First-principles data

## Sn$_2$Zn$_2$Ba (space group I4/mmm)
r2SCAN results
electronic DOS at the Fermi energy: 0.28 per eV per atom

## Ta2CrMn8Al (space group Cm)
r2SCAN results
electronic DOS at the Fermi energy: 0.59 per eV per atom